We ran SOGGA11 on N incorporated on the O sublattice (next to 1 Mo and 2 Ni) in wolframite-type NiMoO4 (substitution level 1/16) (remark: not the ground state) and found that its total magnetic moment per cell is 7 Bohr magnetons and its maximum atom-resolved spin moment is 1.469 Bohr magnetons.
When Pb incorporated on the In sublattice (site 2 of 2) in Zn3In2Se6 (R3) (substitution level 1/6) is calculated with DFT (LDA) (remark: doubtful), the total magnetic moment per cell is 0.227 Bohr magnetons and the maximum atom-resolved spin moment is 0.044 Bohr magnetons.
We ran TPSS on Rh incorporated on the Be sublattice in α-BeO (substitution level 1/18) and found that its total magnetic moment per cell is 3 Bohr magnetons and its maximum atom-resolved spin moment is 1.625 Bohr magnetons.
When a neutral Si vacancy (site 4 of 8) in SnGe5Si8 (Cm) (42-atom simulation cell) is calculated with SCAN (remark: doubtful: the moment doesn't fit the electron count, so bands are partly filled on this k-mesh), the total magnetic moment per cell is 0.500 Bohr magnetons and the maximum atom-resolved spin moment is 0.178 Bohr magnetons.